With PET-MAD-S 1.6 (machine-learned potential), we obtain for Hf2ZrTiN4 (space group Pmm2) (remark: without LO-TO splitting) a highest Γ-point phonon frequency of 574 cm-1.
With PBEsol, we obtain for an ultrathin sheet of FeVSe2Te2 (keeping the FeVS2Te2 lattice) (remark: doubtful) a workfunction of 4.10 eV.
With PBEsol, we obtain for L10 NiCu (uniaxially strained by -1% along [110]) a theoretical E_g of 0.00 eV.
Calculations on tetragonal Mo5Si3 (space group I4/mcm) (+4.5% biaxial strain in the (110) plane) with PBEsol yield a relative change in the (110) interplanar spacing of -3.002 %.
With r2SCAN, we obtain for Hf2ZrSnS8 (space group I-42m) a cell volume per atom of 20.8 A^3/atom.
With PET-OMAD-S (machine-learned potential), we obtain for HfZr3WC5 (space group R3m) an E_f of -0.77 eV atom⁻¹.
Calculations on RhPt2 (space group Immm) with PBE yield a D(E) averaged from about 0.2 eV below to about 0.2 eV above E_F of 1.987 states/eV per atom and an average band velocity magnitude at E_F of 3.429 10⁵ m/s.
Calculations on a sheet of WMoS4 (+2% uniaxial strain in its plane, at right angles to a shortest lattice vector) with TPSS yield a VBM depth below vacuum of 5.86 eV.
Calculations on Ga3AlP3As (space group Cm) (under biaxial strain of -1.5% in the (001) plane) with LDA yield a directionally averaged hole effective mass (harmonic mean) of 0.213 m_0, a strain energy of 4.693 meV/atom and a ⟨σ_∥⟩ (tension positive) of -2.511 GPa.
With PBE, we obtain for ZrMoTi2Si4 (space group Pmmm) a cell volume per atom of 15.6 A^3/atom.
With PBEsol, we obtain for Zr4Co4Sb3As (space group P-43m) a directionally averaged hole effective mass (harmonic mean) of 1.339 m_0.
Calculations on PdAu3In (space group P3m1) with PET-OMat-S (machine-learned potential) yield an E_f of -0.12 eV atom⁻¹.